Q: What does PBEsol give for cubic rubidium zinc fluoride ((110) biaxial strain, ε∥ = +2%, ε⊥ = 0)?
A: The average electron effective mass is 0.42 m₀.

Q: What does LDA give for GeSn2N4 (P21/m, no. 11)?
A: The average electron effective mass is 0.13 m₀.

Task: estimate the PBEsol result for BeZnSeTe (P3m1).
Answer: average electron effective mass 0.21 m₀

Task: estimate the PBEsol result for Sc2AlN3 (R3) (on the lattice of In2AlN3) (remark: doubtful).
Answer: average electron effective mass 1.14 m₀

Task: estimate the GLLB-SC result for CdZn3Se4 (Pmm2, no. 25) (under biaxial strain of +3.6% in the (100) plane).
Answer: average electron effective mass 0.10 m₀

Q: What does rev-vdW-DF2 give for WMoO6 (P21/m, no. 11)?
A: The average electron effective mass is 0.51 m₀.

Task: estimate the PBEsol+U result for HfVO4 (P-4m2) (remark: doubtful).
Answer: average electron effective mass 0.76 m₀

Q: What does rev-vdW-DF2 give for Ge2SSe (Pmn21, no. 31) (under biaxial strain of +3% in the (010) plane)?
A: The average electron effective mass is 0.27 m₀.

Task: estimate the PBEsol result for a sheet of Sc2SeTe2 (-2.4% uniaxial strain in its plane, at right angles to a shortest lattice vector) (remark: doubtful).
Answer: average electron effective mass 0.45 m₀

Task: estimate the PBE result for Li6O2ClBr (P4/mmm, no. 123) (remark: doubtful).
Answer: average electron effective mass 0.44 m₀

Q: What does PW91 give for silica (SiO2) (Pna21, no. 33) ([001] axis strained uniaxially by +1.5%)?
A: The average electron effective mass is 0.76 m₀.
In experiments on SiO2 (amorphous), the electron mass is 0.5 m_e (film, tunnelling effective mass, thermally grown thin oxide, Fowler-Nordheim tunnelling).

Task: estimate the PBEsol result for a sheet of Sn3Se4S2 (+2% in-plane uniaxial strain perpendicular to the shortest lattice vector, other dimensions fixed).
Answer: average electron effective mass 0.34 m₀